DFT results

titanite-type CaGe2O5 [C2/c], vanadium at the Ca position, on 1 of 4 sublattice sites
functional: LDA
remark: doubtful: it includes the strain energy of another functional's geometry
substitutional energy: 4.57 eV

ScIn2AlN4 [R3m], (11-20) surface, 4.7 Å film
functional: HSE06
remark: doubtful: the run may have ended in a false, metastable or unconverged electronic or spin state
electron work function: 4.67 eV

MnPt2Se6 [C2/m], two-dimensional crystal, 2 monolayers
functional: r2SCAN+rVV10
magnetization M: 0.33 Bohr magnetons per atom

Ga3AlAs2Sb2 [Cm], (010) slab, 6.3 Å thick film
functional: SevenNet-l3i5 (machine-learned potential)
surface formation energy: 0.48 J/m²

IrCu2 [P-3m1]
functional: PET-OMat-S (machine-learned potential)
remark: without LO-TO splitting
highest phonon wavenumber at q = 0 (without LO–TO splitting): 239 1/cm

CuHf2Bi3 [P-4m2], As substituting for Bi (8-fold site), 1 in 12
functional: PBEsol
D(E) averaged from about 0.4 eV below to about 0.4 eV above E_F: 0.579 states/eV per atom

Sc3AlN4 [P-43m]
functional: PET-OMat-S (machine-learned potential)
Voigt–Reuss–Hill shear modulus: 54.10 GPa
E_VRH: 144.5 GPa
mixing enthalpy with respect to F-43m AlN and F-43m ScN: 69.58 meV per atom
VRH Poisson's ratio: 0.336
longitudinal wave velocity of the polycrystalline aggregate: 8.110 km/s
polycrystalline shear wave velocity: 4.034 km/s

Ti4C [R-3m], (10-11) slab, 7.7 Å thick film
functional: r2SCAN+D3(BJ)-ATM
remark: doubtful: it includes the strain energy of another functional's geometry
surface formation energy: 2.49 J/m²